First-principles data

With r2SCAN, we obtain for Sc$_{2}$Sb in #129 a formation energy of -0.9 eV per atom. Calculations on BeGeP2 in I-42d with r2SCAN yield a formation energy of -0.3 eV per atom. With r2SCAN, we obtain for Ti$_{6}$CN$_{2}$ in #12 a formation energy of -1.2 eV per atom. Calculations on V$_{8}$N in #136 with r2SCAN yield a formation energy of -0.4 eV per atom. Calculations on Y3CuSiS7 in P63 with r2SCAN yield a formation energy of -1.8 eV per atom. Calculations on ScNiGa$_{2}$ in #63 with r2SCAN yield a formation energy of -0.7 eV per atom. Calculations on AlSiCN in #156 with r2SCAN yield a formation energy of -0.9 eV per atom. With r2SCAN, we obtain for Mn$_{4}$Fe$_{2}$Ga$_{3}$ in #12 a formation energy of -0.1 eV per atom. With r2SCAN, we obtain for Ti$_{4}$Sn in #74 a formation energy of -0.2 eV per atom. Calculations on Ti$_{3}$VSe$_{6}$ in #148 with r2SCAN yield a formation energy of -1.3 eV per atom. With r2SCAN, we obtain for Fe$_{2}$Ni$_{3}$ in #12 a formation energy of -0.1 eV per atom. Calculations on cubic RbMnF$_{3}$ with r2SCAN+U yield a formation energy of -3.0 eV per atom. Calculations on MnSc$_{2}$Se$_{2}$S$_{2}$ in #74 with r2SCAN yield a formation energy of -1.8 eV per atom. Calculations on HoMgNi2As2 in P63/mmc with r2SCAN yield a formation energy of -0.8 eV per atom. With r2SCAN+rVV10, we obtain for ilmenite NaSbO$_{3}$ in #148 a formation energy of -1.8 eV per atom. Calculations on Sb4SiS8 in F-43m with r2SCAN+rVV10 yield a formation energy of -0.4 eV per atom.